Crystal, Theory, Closest atomic contact across the interface [angstrom], Interface dipole potential [eV]
P6/mmm YCo5(0001) on Fm-3m GeTe(111), r²SCAN+rVV10, 2.42, 0.171
platinum(111) [Fm-3m]/K2Pt(111) [Fm-3m], r²SCAN+rVV10, 2.70, 4.15